DFT results

Within PET-OMat-S (machine-learned potential), palladium incorporated on the nickel sublattice (PdNi) in Cu3NiPt [C2] (site fraction 1/7) is found to have a ΔE_sub of -0.4 eV.